## Pt₄Cd₃Al (space group I4/mmm, #139)
optPBE-vdW results
remark: doubtful
Voigt-Reuss-Hill Poisson ratio ν_VRH: 0.350
longitudinal acoustic velocity (polycrystalline average): 3.888 km/s

## NaPbRhH₆ (space group F4̄3m, #216)
BEEF-vdW results
Voigt-Reuss-Hill Poisson ratio ν_VRH: 0.329
longitudinal acoustic velocity (polycrystalline average): 3.277 km/s
transverse elastic wave velocity in the polycrystal: 1.653 km/s
θD from the mean sound velocity: 243.4 K

## Ba2WGaO6 (space group Fm-3m)
r²SCAN results
Voigt-Reuss-Hill Poisson ratio ν_VRH: 0.288
longitudinal acoustic velocity (polycrystalline average): 6.047 km/s
transverse elastic wave velocity in the polycrystal: 3.299 km/s
θD from the mean sound velocity: 466.4 K

## Cs₂CeCl₆ (space group Fm3̄m, #225)
r²SCAN results
Voigt-Reuss-Hill Poisson ratio ν_VRH: 0.290
longitudinal acoustic velocity (polycrystalline average): 2.322 km/s
transverse elastic wave velocity in the polycrystal: 1.262 km/s
θD from the mean sound velocity: 129.3 K

## Sc₄NO₃ (space group Pm3̄m, #221)
vdW-DF-C09 results
Voigt-Reuss-Hill Poisson ratio ν_VRH: 0.225
longitudinal acoustic velocity (polycrystalline average): 9.080 km/s
transverse elastic wave velocity in the polycrystal: 5.412 km/s
θD from the mean sound velocity: 804.7 K

## Lu₃AlO (space group Pm3̄m, #221)
PBEsol results
Voigt-Reuss-Hill Poisson ratio ν_VRH: 0.257
longitudinal acoustic velocity (polycrystalline average): 4.180 km/s
transverse elastic wave velocity in the polycrystal: 2.389 km/s
θD from the mean sound velocity: 297.0 K

## Xe (space group Fm3̄m, #225)
LDA results
Voigt-Reuss-Hill Poisson ratio ν_VRH: 0.283

## CrPd₂Ag (space group P4/mmm, #123)
PBEsol results
Voigt-Reuss-Hill Poisson ratio ν_VRH: 0.307
longitudinal acoustic velocity (polycrystalline average): 4.948 km/s
transverse elastic wave velocity in the polycrystal: 2.610 km/s
θD from the mean sound velocity: 354.0 K

## Cr₆GaP (space group Pm3̄, #200)
PBEsol results
Voigt-Reuss-Hill Poisson ratio ν_VRH: 0.257
longitudinal acoustic velocity (polycrystalline average): 7.751 km/s
transverse elastic wave velocity in the polycrystal: 4.431 km/s
θD from the mean sound velocity: 655.6 K

## NS₂ (space group Im3̄, #204)
BEEF-vdW results
Voigt-Reuss-Hill Poisson ratio ν_VRH: 0.269

## TiMnPt₂ (space group P4/mmm, #123)
PBEsol results
Voigt-Reuss-Hill Poisson ratio ν_VRH: 0.272
longitudinal acoustic velocity (polycrystalline average): 4.943 km/s
transverse elastic wave velocity in the polycrystal: 2.768 km/s
θD from the mean sound velocity: 378.9 K

## Au₂CdPbS₃Te (space group Cm, #8), in the unit cell of Ag₂CdPbS₃Te
PBEsol results
Voigt-Reuss-Hill Poisson ratio ν_VRH: 0.400
longitudinal acoustic velocity (polycrystalline average): 2.206 km/s
transverse elastic wave velocity in the polycrystal: 0.900 km/s
θD from the mean sound velocity: 101.8 K